- corundum (Al2O3), interstitial O (O_i), charge +1, spin 1/2, about C1 symmetry, nucleus: Al with 6 O at 1.81 to 1.98 Å, 2.44 Å from the atom with the most spin: r2SCAN on HSE06 geometries (remark: the isotropic part lacks core polarization) ²⁷Al isotropic hyperfine coupling constant 5.49 MHz, axial hyperfine coupling constant b of ²⁷Al with A∥ = a + 2b 1.54 MHz